Computed values

VCs2OF5 (I4mm, #107), gap: HSE06, wavelength: 247, thickness: 500; r2SCAN with independent particles and HSE06's gap; high-frequency dielectric constant ε_∞ in the independent-particle approximation: 2.53
Mo2ScKO8 (P-3m1, #164); r2SCAN; ε_∞ (r2SCAN): 3.13
UO6S (P42/m, #84); r2SCAN; theoretical density: 4.77 g/cm^3; E_coh: 5.52 eV per atom; vs measured: UO6S (phase not stated): density 5.24 g/cm³
K4S3Cl2 (Cmc21); DD-r2SCANH; calculated energy gap: 4.02 eV
NiScO3 (R3); r2SCAN+U; cell volume per atom: 10.2 Å^3/atom
MoZn3N4 (Pmn21, #31); r2SCAN; magnetization M: 0.00 μB/atom
NaMn2As2 (I4/mmm); r2SCAN; theoretical density: 4.72 g/cm^3; decomposition energy (negative if stable): 44 meV atom⁻¹; E_coh: 3.20 eV per atom; N(E_F): 0.18 per eV per atom
Rb3Nb3O6(BO3)2 (P31m); PBEsol; calculated energy gap: 2.50 eV
SnTi2C MAX phase (P63/mmc, #194); r2SCAN; theoretical density: 6.32 g/cm^3; decomposition energy (negative if stable): -40 meV atom⁻¹; E_coh: 5.86 eV per atom; N(E_F): 0.43 per eV per atom; vs measured: density 6.36 g/cm³
SnCoSc (Pnma, #62); r2SCAN; charge-current spin polarization P_j (majority spin positive): 0.0 %; min. plasma freq. over all directions: 3.02 eV; intraband plasma frequency maximised over crystal directions: 4.69 eV; ρλ: 13.8 10⁻¹⁶ Ω m²; resistivity × electron MFP, best axis: 9.5 10⁻¹⁶ Ω m²; worst-axis ρλ product: 25.4 10⁻¹⁶ Ω m²
SrBa3Na4H12 (Pm, #6); r2SCAN; magnetization M: 0.00 μB/atom
LiNa2P (P63/mmc, #194); Pollmann-Büttner model on r2SCAN, with the ions' screening; direct-exciton E_B with ionic screening included: 0.0230 eV; exciton radius for the direct transition with phonon screening: 27.9 Å
Sr2SnB6S12 (Cc); LDA; cell volume per atom: 19.9 Å^3/atom
RhKO2 (R-3m, #166), temperature: 300, grain: 20; r2SCAN; maximum directional lattice thermal conductivity at 300 K from the Boltzmann transport equation with r2SCAN: 46.74 W/m-K; isotope-pure κ_ph at T = 300 K, averaged over directions (BTE, r2SCAN): 35.87 W/m-K; four-phonon scattering rate of heat-carrying phonons normalized to their total rate at 300 K (Boltzmann equation, r2SCAN functional): 19 %; thermal-conductivity-weighted median phonon mean free path at 300 K from r2SCAN BTE calculations: 49.7 nm
SnZr2Sb3 (P-4m2, #115); PBEsol, at 300 K with vibrations; mean atomic volume at T = 300 K from the PBEsol functional with lattice vibrations: 23.69 Å^3/atom
Nd2CoGaO6 (R-3), no spin; r2SCAN+U; modulus of rigidity (G): 92 GPa; Young's modulus: 240 GPa